crystal	symmetry	case	method	result
(110)-oriented CaZr₄Zn₅ surface	P4/mmm	7.1 Å thick	PET-OMAD-S (machine-learned potential)	surface formation energy 1.44 J m⁻²
ScCu₅Sn₂	P4/mmm	Y-on-Sc substitution, 1 out of 4	vdW-DF2	density of states N(E) averaged over approximately EF ± 0.4 eV 0.331 states/eV per atom
IrPb₄	P4/nbm	-	SCAN+rVV10	density of states N(E) averaged over approximately EF ± 0.4 eV 0.465 states/eV per atom
Cd₄MgS₃TeSe	Cm	-	DFT-PBEsol	conduction-band effective mass 0.11 m_e